Simulation summary

| formula | case | method | remark | vertical CTL from q = -2 to q = -3 with respect to the GaAs VBM [eV] | reorganisation energy released in charge state -3 after vertical charge transition from -2 [eV] | vertical CTL from q = -3 to q = -2 with respect to the GaAs VBM [eV] | reorganisation energy released in charge state -2 after vertical charge transition from -3 [eV] | ΔQ (-2/-3) [amu^½ Å] |
|---|---|---|---|---|---|---|---|---|
| As monovacancy near the interface of Al₂O₃-capped, Ga-terminated GaAs(001) | 4.7 Å into the GaAs from interface 1, the upper cation-terminated (001) face of GaAs against Al2O3, at a site bonded to 4 Ga | HSE06 hybrid DFT | one site in one model; a metastable level; the defect moves or rebonds away from this site; this method missed its lab check; includes rebonding | 1.06 | 0.36 | 0.59 | 0.12 | 6.3 |